DFT results

1. amorphous SiO2 with 4.1 OH per nm², carrying the product of Mo(CO)6 → Mo(CO)5* + CO, reaction Mo(CO)5* + H2 → Mo(CO)5(H2) (which leaves the surface), 1.45 nm² cell, gas at 10 Pa: transition-state theory on r2SCAN+rVV10 (remark: not checked against measurements; one patch of a glass that a learned potential made; the slab has a lower form) log10 k in s⁻¹ for the product desorption step at 250 °C 11.3, log10 of the reaction probability per surface collision at 250 °C -5.0